Within r2SCAN, MoZrCN [P4/mmm] (on the lattice of HfZrCN) is found to have a theoretical band gap of 0.00 eV.
Within PBE, Co4HfZrSi4 [Cmmm] (under an applied pressure of 5 GPa) is found to have a lattice constant a of 5.245 Å, a lattice constant b of 9.589 Å, a lattice constant c of 5.244 Å, a density of 7.779 g/cm³, a mean distance to the nearest neighbour of 2.357 Å and a shortest distance from Zr to its first shell of neighbours of 2.866 Å.